Task: estimate the rev-vdW-DF2//r²SCAN+rVV10 result for the reaction HfI4 → HfI3* + I* at a full inhibitor layer of ethanol (bound by EtOH → C2H5O* + ½ H2; 5.7 per nm²), less one molecule per cell, on bare Ru(0001) surface (surface cell area 1.57 nm²) (remark: not checked against measurements; the inhibitors move aside, over an unknown barrier).
Answer: reaction energy to the adsorbed products, relative to the separated reactants -2.83 eV

Task: estimate the RPBE//rev-vdW-DF2 result for the reaction Ni(tmeda)* → Ni(CH3N(CH2)CH2CH2N(CH3)CH3)* + H* on Ni/Si-terminated NiSi(111) (tmeda: tetramethylethylenediamine) (remark: this method puts whole depositions too far uphill).
Answer: Δ_rE for separately adsorbed species -0.43 eV

Task: estimate the rev-vdW-DF2//r²SCAN+rVV10 result for the reaction O-H* + Mo(cht)(CO)3 → O-Mo(CO)3(cht·H)* (Mo(cht)(CO)3 = tricarbonyl(cycloheptatriene)molybdenum) on amorphous TiO2 with 4.1 OH per nm² (1.46 nm² cell) (remark: not checked against measurements; one patch of a glass that a learned potential made).
Answer: reaction energy to the adsorbed products, relative to the separated reactants -0.77 eV

Q: What does optB88-vdW//rev-vdW-DF2 give for the decomposition of chemisorbed or physisorbed CH3CH to surface-bound CH3C and H on Al/Sc-terminated Al3Sc(111) (remark: not checked against measurements)?
A: The Δ_rE for separately adsorbed species is 0.47 eV.

Task: estimate the optB88-vdW//rev-vdW-DF2 result for the reaction Ir(acac)2* + O* → Ir(acac)* + CH3C(O)2CHC(CH3)O* on Ir(211) (acac: acetylacetonate) (remark: this method puts whole depositions too far uphill).
Answer: Δ_rE for separately adsorbed species 0.79 eV

Task: estimate the RPBE//r²SCAN+rVV10 result for the reaction SiCl3* → SiCl2* + Cl* (decomposition of an adsorbed fragment; the group's Cl moves to a surface Si atom that is two bonds from its site, and its Si atom bonds to a surface Si atom that is two bonds from its site) at the two atoms of one dimer (Si-SiCl3 and Si-Cl) on Si(001) 2×1 surface without co-adsorbates (2.36 nm² supercell) (remark: not checked against measurements; a state with two lone dangling bonds may have a lower, spin-polarized form).
Answer: energy of reaction -0.37 eV

Task: estimate the rev-vdW-DF2 result for the elementary step NH2NH* + * → NH2* + NH* on Cu(111) (remark: not checked against measurements).
Answer: Δ_rE for separately adsorbed species -0.60 eV

Q: What does optB88-vdW//rev-vdW-DF2 give for the reaction COOH* → CO2* + H* on Si-terminated PtSi(011) (axes b < a < c) (remark: not checked against measurements)?
A: The Δ_rE for separately adsorbed species is -0.58 eV.